m-HfO2, Lu_Hf–W_Hf, charge 0, spin 1/2, about C1 symmetry, nucleus: W with 7 O at 1.92 to 2.22 Å, part of the defect and with the most spin; DFT-HSE06 (remark: transition-metal guests' couplings missed their lab check; much of the isotropic part may be the PAW potential's error; the PAW potential made test molecules' isotropic parts too large; the orbital term is left out, and may be large; the isotropic part lacks core polarization; in a test radical the isotropic part was over 25% off the all-electron value); isotropic ¹⁸³W hyperfine coupling a: -175 MHz
wurtzite AlN (P63mc), W_Al, charge 0, spin 3/2, about Cs symmetry, nucleus: W with 4 N at 2.00 to 2.18 Å, part of the defect and with the most spin; DFT-HSE06 (remark: transition-metal guests' couplings missed their lab check; the ground state is unsure; much of the isotropic part may be the PAW potential's error; the PAW potential made test molecules' isotropic parts too large; the orbital term is left out, and may be large; the isotropic part lacks core polarization; in a test radical the isotropic part was over 25% off the all-electron value); isotropic ¹⁸³W hyperfine coupling a: -24.6 MHz
HfZrO4 (Pc), W on Hf's site next to interstitial O, polar orthorhombic phase, Hf and Zr in alternate (001) planes, charge +1, spin 1/2, about C1 symmetry, nucleus: W with 7 O at 1.91 to 2.10 Å, part of the defect, 1.95 Å from the atom with the most spin; DD-PBE0 on HSE06 geometries (remark: transition-metal guests' couplings missed their lab check; this charge is never the stable one; the PAW potential made test molecules' isotropic parts too large; the isotropic part lacks core polarization); isotropic ¹⁸³W hyperfine coupling a: -30.0 MHz
diamond (C), W_C, charge -1, spin 1/2, about D2d symmetry, nucleus: W with 12 C at 1.86 to 2.60 Å, part of the defect and with the most spin; DD-PBE0 on HSE06 geometries (remark: transition-metal guests' couplings missed their lab check; much of the isotropic part may be the PAW potential's error; the PAW potential made test molecules' isotropic parts too large; the orbital term is left out, and may be large; the isotropic part lacks core polarization); isotropic ¹⁸³W hyperfine coupling a: -85.6 MHz